Computed values

Calculations on Ru(OH)* → Ru* + OH* on the Ru(10-11) surface with harmonic transition-state theory on optB88-vdW//rev-vdW-DF2 (remark: the same calculation in rev-vdW-DF2 missed its lab check on barriers) yield a log10 of the forward rate constant in s⁻¹ at 200 °C of 3.4, a log10 of the forward rate constant in s⁻¹ at 300 °C of 4.8, a log10 of the forward rate constant in s⁻¹ at 400 °C of 5.8 and a log10 kb (s⁻¹ per site, unit coverages) at 300 °C of 7.7.